| Formula | Space group | Case | Method | Remark | Result | experiment |
|---|---|---|---|---|---|---|
| Ni2Gd2O7 | Fd-3m | gap: HSE06, wavelength: 589, thickness: 500 | r2SCAN with independent particles and HSE06's gap, where absorption reaches 1 per μm | by direct transitions alone, 0.07 eV above the indirect gap | absorption onset (α = 1 μm⁻¹) 1.72 eV | - |
| Mg2SnS4 | P2/m | - | r2SCAN+rVV10 | - | calculated band gap Eg 0.8 eV | Mg2SnS4 (orthorhombic, Pnma): band gap = 2.05 eV (approximate) |
| Zn2SiS2 | R3m | temperature: 600 | r2SCAN meta-GGA | - | highest principal lattice thermal conductivity (LTC) at 600 K from an r2SCAN phonon BTE calculation 9.92 W m⁻¹ K⁻¹; isotope-pure κph at T = 600 K, averaged over directions (BTE, r2SCAN) 9.40 W m⁻¹ K⁻¹; four-phonon contribution to the total scattering rate of heat-carrying phonons at 600 K (BTE, r2SCAN) 20.3 %; MFP below which phonons contribute 50% of κ_lat at 600 K (r²SCAN, BTE) 109.6 nm; κph,a (600 K, r2SCAN BTE) 9.92 W m⁻¹ K⁻¹; lattice thermal conductivity along the b axis at 600 K (BTE, r2SCAN) 9.92 W m⁻¹ K⁻¹ | - |
| ScRhO3 | R3c | - | r2SCAN meta-GGA | - | density 5.87 g/cm³; E_coh per atom 5.94 eV/atom | - |
| TiAlBO5 | P2_1/c | - | r2SCAN+U | - | B0 199 GPa | - |
| PbAc2Se | Cmcm | - | r2SCAN+rVV10 | - | volume per atom 34 Å³ per atom | - |
| Cd3TeO6 | R-3 | - | HSE06 hybrid DFT | - | calculated min. direct gap 2.53 eV; calculated energy gap including spin-orbit interaction 2.47 eV; density 6.87 g/cm³; decomposition energy ΔEd (compound minus competing phases) -72 meV/atom | - |
| AlZn2AuPo4 | I-42m | - | r2SCAN+rVV10 | - | density 7.72 g/cm³; decomposition energy ΔEd (compound minus competing phases) 81 meV/atom; E_coh per atom 2.74 eV/atom; density of states at the Fermi level 0.00 per eV per atom | - |
| AlGa2LiTe3 | P2/c | - | r2SCAN+rVV10 with independent particles and HSE06's gap, at long wavelengths | - | static birefringence Δn (IPA) 0.177; static refractive index in the independent-particle approximation 2.93 | - |
| V3Mn3Mg7O13 | R3 | - | r2SCAN meta-GGA | - | magnetic moment per atom 0.0 μB/atom | - |
| Ta2Bi4PbO11Te | P2/c | - | HSE06 hybrid DFT | - | calculated min. direct gap 1.97 eV | - |
| NbSbO5 | Cc | - | HSE06 hybrid DFT | - | volume per atom 12 Å³ per atom | - |
| Zn2SeS | P-4m2 | temperature: 300 | r2SCAN meta-GGA | - | lattice thermal conductivity along the c axis at 300 K (BTE, r2SCAN) 17.04 W m⁻¹ K⁻¹ | - |
| Hf3TeSe5 | P31m | - | r2SCAN+D4 | - | density 7.23 g/cm³; decomposition energy ΔEd (compound minus competing phases) 6 meV/atom | - |
| Fe3Ta3O | Fd-3m | - | r2SCAN meta-GGA | - | density 13.09 g/cm³; decomposition energy ΔEd (compound minus competing phases) 100 meV/atom; E_coh per atom 6.38 eV/atom; density of states at the Fermi level 0.68 per eV per atom | - |
| Mg3Sb2 | I-42d | temperature: 300, bands: hse06, carriers: electrons, doping: 19 | AMSET without the carriers' screening of phonons (r2SCAN's bands fitted to HSE06's, with spin-orbit coupling) | - | electron mobility at 300 K (AMSET) 132 cm²/(V s); electron mobility μe at 300 K along the second-highest-mobility axis (AMSET) 156 cm²/(V s); POP share of the total electron scattering rate at 300 K (pure crystal) 97 %; electron POP scattering rate at 300 K (undoped crystal) 35.7 per ps; electron drift mobility μ computed using AMSET at a carrier density of 10¹⁹ cm⁻³ and 300 K 77 cm²/(V s); electrical conductivity at an electron concentration of 10¹⁹ cm⁻³ and 300 K (AMSET) 123 S/cm | Mg3Sb2 (hexagonal, P-3m1): electron mobility = 19 cm²/(V s) (300 K) |
| Ti2Sc2O7 | C2/m | (021) facet | r2SCAN meta-GGA | - | surface energy per unit area 1.1 J m⁻² | - |
| YB3C3 | Pmma | - | r2SCAN meta-GGA | - | density 3.50 g/cm³; decomposition energy ΔEd (compound minus competing phases) 139 meV/atom; E_coh per atom 6.79 eV/atom; density of states at the Fermi level 0.10 per eV per atom | - |
| SnTiF6 | P1 | - | r2SCAN meta-GGA | - | ε_elec from r2SCAN 2.94 | - |
| ZnGe2Se | R3m | - | DD-r2SCANH with spin-orbit coupling | - | smallest vertical gap relative to the band gap Eg, both from DD-r2SCANH 0.25 eV | - |
| Cr3O5 | C2/c | - | r2SCAN+U | - | E_f -2.3 eV/atom | - |
| InGe2As | Pmm2 | temperature: 300 | r2SCAN+rVV10 | - | four-phonon contribution to the total scattering rate of heat-carrying phonons at 300 K (BTE, r2SCAN) 11.7 %; MFP below which phonons contribute 50% of κ_lat at 300 K (r²SCAN, BTE) 226.7 nm; κL enhancement of the isotopically pure crystal over natural abundance at 300 K in r2SCAN with van der Waals interactions 2.3 % | - |
| SrSi2 | P6_3/mmc | spin-orbit: if heavy | anisotropic Eliashberg theory in r2SCAN | - | anisotropic Eliashberg Tc (r2SCAN, with any spin-orbit correction) 0.6 K | - |
| Mg2Ni | Cmcm | - | r2SCAN meta-GGA | - | density 3.63 g/cm³; E_coh per atom 2.71 eV/atom; density of states at the Fermi level 0.423 per eV per atom | Mg2Ni (Mg2Ni type, P6222): density = 3.46 g/cm³ |